When CsRbH$_2$Br$_4$ (I422, #97) is calculated with PET-OMat-S (machine-learned potential), the volume per atom is 34.9 Å³ per atom.
We ran PET-OMat-S (machine-learned potential) on Nb$_2$Mo$_3$Al (R$\bar{3}$m, #166) and found that its Voigt–Reuss–Hill shear modulus is 84.76 GPa, its aggregate Young's modulus Y (VRH) is 222.0 GPa, its single-crystal elastic constant C11 is 330.9 GPa, its single-crystal elastic constant C12 is 161.6 GPa, its single-crystal elastic constant C13 is 113.5 GPa and its single-crystal elastic constant C33 is 316.4 GPa.
We ran GGA-PBEsol on Nb$_2$WSi$_6$ (C222, #21) and found that its volume per atom is 14.0 Å³ per atom.
When LaTeSe2O (P4/nmm) is calculated with LDA+U, the N(E) within ~0.2 eV of E$_F$ is 0.151 states/eV per atom.
When Sr4PtPd (C2/m) is calculated with r²SCAN, the volume per atom is 39.5 Å³ per atom.
We ran GGA-PBEsol on ReTiB2 (Amm2) and found that its isotropic aggregate V$_S$ is 4.424 km s⁻¹ and its Debye temperature from elastic constants is 681.1 K.
We ran HSE on Ga$_2$Al$_2$P$_3$Sb (C2, #5) and found that its formation energy per atom is -0.49 eV/atom.
We ran rVV10 on MgZnI$_3$Br (P1, #1) and found that its bulk modulus B$_0$ is 10 GPa.